{"formula": "Ni5GeTe2", "sg": "I4/mmm", "xc": "r2SCAN+rVV10", "number of 3d electrons per nickel atom in filled states": 8.9, "centre of gravity of the occupied Ni 3d states with respect to the Fermi energy [eV]": -2.27, "number of 4s electrons per germanium atom in filled states": 1.5, "centre of gravity of the occupied Ge 4s states with respect to the Fermi energy [eV]": -10.26, "number of 4p electrons per germanium atom in filled states": 3.2, "centre of gravity of the occupied Ge 4p states with respect to the Fermi energy [eV]": -5.09}
{"formula": "Fe2PaVO8", "sg": "I-4m2", "xc": "r2SCAN+U", "number of 3d electrons per vanadium atom in filled states": 2.8, "band center ε_3d − E_VBM of occupied V states [eV]": -4.13, "number of 2p electrons per oxygen atom in filled states": 4.8, "band center ε_2p − E_VBM of occupied O states [eV]": -3.10}